Calculated properties

| Formula | Space group | Functional | Remark | Result | measured |
|---|---|---|---|---|---|
| TaW₂Mo₂ | I4/mmm, #139 | MACE-MPA-0 (machine-learned potential) | - | elastic constant C44 103.0 GPa; Poisson's ratio (Hill average) 0.336; longitudinal speed of sound in a polycrystal 5.712 km/s; transverse speed of sound in a polycrystal 2.840 km/s; elastic Debye temperature 374.2 K | - |
| KAlSi | P63/mmc | PET-OMAD-S (machine-learned potential) | - | elastic constant C44 15.50 GPa; Poisson's ratio (Hill average) 0.196; longitudinal speed of sound in a polycrystal 6.138 km/s; transverse speed of sound in a polycrystal 3.775 km/s; elastic Debye temperature 409.4 K | - |
| TaPt | P4/nmm, #129 | PET-OMat-S (machine-learned potential) | - | elastic constant C44 113.5 GPa; Poisson's ratio (Hill average) 0.339 | - |
| chalcopyrite copper gallium diselenide | - | PBEsol | - | elastic constant C44 42.09 GPa; Poisson's ratio (Hill average) 0.310; longitudinal speed of sound in a polycrystal 4.458 km/s; transverse speed of sound in a polycrystal 2.340 km/s; elastic Debye temperature 280.0 K | Debye temperature = 275 K (chalcopyrite) |
| Ti₄N₂AsSb | P6̄m2, #187 | SevenNet-l3i5 (machine-learned potential) | doubtful: it relaxed to a cell whose proportions differ from the given one's by over 8% | elastic constant C44 36.44 GPa; Poisson's ratio (Hill average) 0.345; longitudinal speed of sound in a polycrystal 5.614 km/s; transverse speed of sound in a polycrystal 2.731 km/s; elastic Debye temperature 380.0 K | - |
| Cs2HgSnSe4 | I-4 | PBEsol | - | elastic constant C44 6.43 GPa | - |
| Co₂PtNi | I4/mmm, #139 | PET-OMat-S (machine-learned potential) | - | elastic constant C44 118.3 GPa; Poisson's ratio (Hill average) 0.262; longitudinal speed of sound in a polycrystal 4.803 km/s; transverse speed of sound in a polycrystal 2.727 km/s; elastic Debye temperature 392.5 K | - |
| AlTlSb₂ | I4̄2d, #122 | PBEsol | - | elastic constant C44 28.51 GPa; Poisson's ratio (Hill average) 0.287; longitudinal speed of sound in a polycrystal 3.467 km/s; transverse speed of sound in a polycrystal 1.894 km/s; elastic Debye temperature 196.8 K | - |
| TiWCu | P4/nmm | PET-MAD-S 1.6 (machine-learned potential) | - | elastic constant C44 87.29 GPa; Poisson's ratio (Hill average) 0.289; longitudinal speed of sound in a polycrystal 4.989 km/s; transverse speed of sound in a polycrystal 2.717 km/s; elastic Debye temperature 369.3 K | - |
| TaWMo2C4 | P3m1 | PET-OMat-S (machine-learned potential) | - | elastic constant C44 196.2 GPa; Poisson's ratio (Hill average) 0.237; longitudinal speed of sound in a polycrystal 7.289 km/s; transverse speed of sound in a polycrystal 4.277 km/s; elastic Debye temperature 640.2 K | - |
| SrPbSe₂ | R3̄m, #166 | PET-OMat-S (machine-learned potential) | - | elastic constant C44 35.68 GPa; Poisson's ratio (Hill average) 0.253; longitudinal speed of sound in a polycrystal 3.557 km/s; transverse speed of sound in a polycrystal 2.046 km/s; elastic Debye temperature 215.6 K | - |
| TmAgSe₂ | P4̄2₁m, #113 | MACE-MPA-0 (machine-learned potential) | - | elastic constant C44 25.88 GPa; Poisson's ratio (Hill average) 0.268; longitudinal speed of sound in a polycrystal 3.361 km/s; transverse speed of sound in a polycrystal 1.893 km/s; elastic Debye temperature 217.2 K | - |